{"formula": "freestanding HfO2 membrane with (001) faces and 6 cation layers, derived from the polar oIII polymorph (Pca2_1)", "case": "polar axis [001], (1×2) slab, 2 OH⁻/H⁺ adsorbed on the positive/negative faces and 1 Hf-site Ce per 52 Å² cell, dopants in the first cation layer of the positively polarized face", "xc": "r2SCAN+rVV10", "remark": "this method missed its lab check; includes a lasting rearrangement of the host with the dopants in the middle", "segregation energy from the film's middle (negative if favorable) [eV per Ce]": -0.916}